[r²SCAN] amorphous In-Ga-O with In:Ga = 2:1, In atom (bonded to 6 O; 3.23 Å from the defect) at interstitial H (charge -1; as a hydroxyl; nearest metals Ga at 2.6 Å, In at 2.7 Å, In at 2.7 Å, In at 2.8 Å and Ga at 3.0 Å) (remark: not checked against measurements; a learned potential made the glass; it may ionize in a larger cell; metals trap two of the electrons, and in HSE06 such forms are almost never as stable as charge +1; without the cell's charged background, about 0.2 eV higher per unit of positive charge; with the core hole its sign may differ): initial-state In 1s binding-energy shift (relative to its element's mean in the defect-free film) = 0.11 eV, initial-state In 1s binding-energy shift (relative to the same atom without the defect) = -0.09 eV
[HSE06] zinc monoxide (ZnO), Pb substitutional on Zn, energetically preferred configuration in each charge state (remark: not checked against measurements): relaxation volume (charge +1, Fermi level at the valence band top) = 13.9 Å³, relaxation volume (charge +1, Fermi level at the conduction band bottom) = 16.5 Å³, slope of the formation energy with tensile biaxial strain in the (001) plane (charge +1, Fermi level at the valence band top) = -148 meV/%, slope of the formation energy with tensile strain under uniaxial stress along [100] (charge +1, Fermi level at the valence band top) = -42 meV/%